{"formula": "WV2O6", "sg": "P42/mnm", "case": "Mg substituting for W, 1 in 4", "xc": "r2SCAN meta-GGA", "electronic density of states near the Fermi level (within about 0.4 eV) [states/eV per atom]": 0.331, "electron spin polarization in an energy window around E_F [%]": 99.00, "total spin moment m_s of the cell [Bohr magnetons]": 12, "maximum spin magnetic moment on a single atom [Bohr magnetons]": 1.482}
{"formula": "SrCuGe", "sg": "P63/mmc, no. 194", "xc": "PBEsol+D3", "electronic density of states near the Fermi level (within about 0.4 eV) [states/eV per atom]": 0.668}
{"formula": "Rh3AuZn4", "sg": "Pmmm, no. 47", "case": "Au-site Ni, site fraction 1/4", "xc": "DFT (PBEsol)", "electronic density of states near the Fermi level (within about 0.4 eV) [states/eV per atom]": 0.426}
{"formula": "ZrTe", "sg": "P-6m2", "case": "Ag substituting for Zr, 1 in 18", "xc": "r2SCAN meta-GGA", "electronic density of states near the Fermi level (within about 0.4 eV) [states/eV per atom]": 0.368}
{"formula": "ZrNbW4", "sg": "F-43m, no. 216", "xc": "BLYP", "electronic density of states near the Fermi level (within about 0.4 eV) [states/eV per atom]": 0.675}
{"formula": "LaCuZnGa2", "sg": "I-4m2, no. 119", "case": "neutral Cu vacancy defect, 25-site supercell", "xc": "r2SCAN meta-GGA", "electronic density of states near the Fermi level (within about 0.4 eV) [states/eV per atom]": 0.421}
{"formula": "V2TaMoS8", "sg": "P-6m2, no. 187", "case": "S-site Cl (site 4 of 4), site fraction 1/24", "xc": "DFT-LDA", "electronic density of states near the Fermi level (within about 0.4 eV) [states/eV per atom]": 0.449, "electron spin polarization in an energy window around E_F [%]": -12.60, "total spin moment m_s of the cell [Bohr magnetons]": 4.331, "maximum spin magnetic moment on a single atom [Bohr magnetons]": 0.764}
{"formula": "Sc4RhNi2", "sg": "R-3m, no. 166", "case": "neutral Ni self-interstitial, 28-site supercell", "xc": "DFT (PBEsol)", "electronic density of states near the Fermi level (within about 0.4 eV) [states/eV per atom]": 0.661}
{"formula": "Ti3Ta2NbRu6", "sg": "P4mm", "case": "neutral Ru vacancy (next to 2 Nb and 6 Ti), 24-atom cell", "xc": "HSE06 hybrid DFT", "electronic density of states near the Fermi level (within about 0.4 eV) [states/eV per atom]": 0.423}
{"formula": "MgAu5Bi", "sg": "P4/mmm, no. 123", "case": "neutral Au self-interstitial, 28-site supercell", "xc": "DFT (PBEsol)", "electronic density of states near the Fermi level (within about 0.4 eV) [states/eV per atom]": 0.331}
{"formula": "LaRu2Zn2C", "sg": "P4/mmm, no. 123", "case": "neutral C vacancy defect, 24-site supercell", "xc": "DFT (PBEsol)", "electronic density of states near the Fermi level (within about 0.4 eV) [states/eV per atom]": 0.671}
{"formula": "ZrCu5Al7", "sg": "C2", "case": "neutral Al vacancy (next to 5 Al, 5 Cu and 2 Zr), 26-atom cell", "xc": "DFT (PBEsol)", "electronic density of states near the Fermi level (within about 0.4 eV) [states/eV per atom]": 0.297}